DFT results

According to r2SCAN on r2SCAN+rVV10 geometries, a surface Ru atom (bonded to 9 Ru, and to S of the adsorbate; 0.1 Å above the adsorbate-free surface's top heavy atom; one of 2 alike) beside reacted SF4 (split into F3S (on Ru) and F (on Ru)) on bare Ru(0001) (coverage 0.99 per nm²) (remark: other products may be lower) has a Bader charge of Ru (ground state) of 0.04 e and a Bader charge of Ru (with the core hole, counting its charge) of -0.26 e.